Computed values

| Formula | Symmetry | Case | Functional | Remark | Result |
|---|---|---|---|---|---|
| Ga2InO6Sc | #164 | -3% (10-10) biaxial strain | PBE | - | ΔE vs. the undeformed cell 17.70 meV per atom; direction-averaged in-plane stress σip (positive for tension) -8.236 GPa |
| MoNbS3Se | - | two-dimensional (2D) nanosheet, biaxially strained in plane by -0.5% | PBEsol | doubtful | WF 5.9 eV |